DFT results

copper oxide (Cu₃O₄) [P-1]; r²SCAN; bulk modulus K: 77 GPa